With PET-MAD-S 1.6 (machine-learned potential), we obtain for Cd4PTe2Br [Pmm2, orthorhombic] a V/N of 32.6 Å^3/atom.